Boron hopping between interstitial positions in Mo2C (Pbcn) was studied in DFT-r2SCAN (remark: not checked against measurements), where its migration energy Em within the (010) plane excluding ZPE equals 2.54 eV and its zero-point-corrected activation energy for migration in the (010) plane equals 2.53 eV.